Computed values

YbGa (Pm-3m) by r2SCAN meta-GGA → scattering efficiency of the strongest Raman line 0 ×10⁻⁹ per cm per sr, sum of the scattering efficiencies of all Raman lines 0 ×10⁻⁹ per cm per sr
Cu7Si (Fm-3m) by r2SCAN meta-GGA → scattering efficiency of the strongest Raman line 0 ×10⁻⁹ per cm per sr, sum of the scattering efficiencies of all Raman lines 0 ×10⁻⁹ per cm per sr